Within r2SCAN+rVV10, LaSe2S [Cmcm, #63] is found to have a permittivity at 633 nm (ε1) of -5.7 and a permittivity at 633 nm (ε2) of 1.7.

Within DFT (r2SCAN), TmNi4As2 [P4_2/mnm, #136] is found to have a permittivity at 633 nm (ε1) of -2.2 and a permittivity at 633 nm (ε2) of 15.

shandite-type Ni3Tl2S2 was studied in DFT (r2SCAN), where its permittivity at 633 nm (ε1) equals 0.76 and its permittivity at 633 nm (ε2) equals 12.

Y2InSn3 [Cmmm, #65] was studied in DFT (r2SCAN), where its permittivity at 633 nm (ε1) equals -5.0 and its permittivity at 633 nm (ε2) equals 18.

Ti3CuN [Cmcm, #63] was studied in DFT (r2SCAN), where its permittivity at 633 nm (ε1) equals -2.6 and its permittivity at 633 nm (ε2) equals 19.

Within DFT (r2SCAN), La3Ir2Ga9 [Immm, #71] is found to have a permittivity at 633 nm (ε1) of 1.2 and a permittivity at 633 nm (ε2) of 24.

MgHf12In3 [P4/mmm, #123] was studied in DFT (r2SCAN), where its permittivity at 633 nm (ε1) equals -5.3 and its permittivity at 633 nm (ε2) equals 24.

MnNiCuZn [F-43m, #216] was studied in DFT (r2SCAN), where its permittivity at 633 nm (ε1) equals -5.4 and its permittivity at 633 nm (ε2) equals 11.

Within DFT (r2SCAN), La3Ag2Sn [Cmmm] is found to have a permittivity at 633 nm (ε1) of -2.6 and a permittivity at 633 nm (ε2) of 16.

Within DFT (r2SCAN), Mg3IrAl3Si2 [P-62m, #189] is found to have a permittivity at 633 nm (ε1) of 9.1 and a permittivity at 633 nm (ε2) of 21.

YAu4Sb [F-43m, #216] was studied in DFT (r2SCAN), where its permittivity at 633 nm (ε1) equals 7.9 and its permittivity at 633 nm (ε2) equals 34.

Within DFT (r2SCAN), TiRh4Pt4 [Cm, #8] is found to have a permittivity at 633 nm (ε1) of -17 and a permittivity at 633 nm (ε2) of 36.

Sc5BS4 [I4/m, #87] was studied in DFT (r2SCAN), where its permittivity at 633 nm (ε1) equals 3.6 and its permittivity at 633 nm (ε2) equals 9.2.

Within r2SCAN+rVV10, Bi4As3Se [Pm, #6] is found to have a permittivity at 633 nm (ε1) of -22 and a permittivity at 633 nm (ε2) of 52.

Within DFT (r2SCAN), Hf2Co3Si4 [Cmce, #64] is found to have a permittivity at 633 nm (ε1) of 2.6 and a permittivity at 633 nm (ε2) of 16.

Within DFT (r2SCAN), Ba4SrAl6 [P-6m2, #187] is found to have a permittivity at 633 nm (ε1) of -0.51 and a permittivity at 633 nm (ε2) of 17.

Fe2Rh4ZnGa [P4/mmm] was studied in DFT (r2SCAN), where its permittivity at 633 nm (ε1) equals 9.8 and its permittivity at 633 nm (ε2) equals 32.

Within DFT (r2SCAN), ordered HfTa0.5Nb0.5C2 [P2/m, #10] is found to have a permittivity at 633 nm (ε1) of 1.4 and a permittivity at 633 nm (ε2) of 5.7.

Within DFT (r2SCAN), Sc5IrPt2In2 [P4/mbm, #127] is found to have a permittivity at 633 nm (ε1) of -1.5 and a permittivity at 633 nm (ε2) of 21.

Within DFT (r2SCAN), YRu3Si7 [R-3c, #167] is found to have a permittivity at 633 nm (ε1) of 14 and a permittivity at 633 nm (ε2) of 12.

Y2Rh5InSi2 [P4/mbm] was studied in DFT (r2SCAN), where its permittivity at 633 nm (ε1) equals -0.38 and its permittivity at 633 nm (ε2) equals 18.

Within DFT (r2SCAN), Pt5Ge2 [C2/c] is found to have a permittivity at 633 nm (ε1) of -3.4 and a permittivity at 633 nm (ε2) of 24.

EuMn2Sb2 [P-3m1, #164] was studied in r2SCAN+rVV10, where its permittivity at 633 nm (ε1) equals 12 and its permittivity at 633 nm (ε2) equals 9.3.

Within DFT (r2SCAN), Ta6NbW5 [Immm, #71] is found to have a permittivity at 633 nm (ε1) of -2.9 and a permittivity at 633 nm (ε2) of 15.

YNi2Sn2 [P4/nmm, #129] was studied in DFT (r2SCAN), where its permittivity at 633 nm (ε1) equals -1.1 and its permittivity at 633 nm (ε2) equals 11.

PaHSeCl [R3m, #160] was studied in r2SCAN+rVV10, where its permittivity at 633 nm (ε1) equals 6.5 and its permittivity at 633 nm (ε2) equals 0.13.

BaRuGaP [P4/nmm] was studied in DFT (r2SCAN), where its permittivity at 633 nm (ε1) equals -4.8 and its permittivity at 633 nm (ε2) equals 10.

K2PaTe3O12 [R-3m] was studied in DFT (r2SCAN), where its permittivity at 633 nm (ε1) equals 3.1 and its permittivity at 633 nm (ε2) equals 0.27.

AgZn4Ga5 [C2/m] was studied in DFT (r2SCAN), where its permittivity at 633 nm (ε1) equals -33 and its permittivity at 633 nm (ε2) equals 31.

Within DFT (r2SCAN), VIr2Pd [Ama2, #40] is found to have a permittivity at 633 nm (ε1) of 9.6 and a permittivity at 633 nm (ε2) of 50.

Within DFT (r2SCAN), TiCuZnSn [Pmmm, #47] is found to have a permittivity at 633 nm (ε1) of 7.8 and a permittivity at 633 nm (ε2) of 19.

LaPt4Sn12 [Im-3] was studied in DFT (r2SCAN), where its permittivity at 633 nm (ε1) equals 3.7 and its permittivity at 633 nm (ε2) equals 24.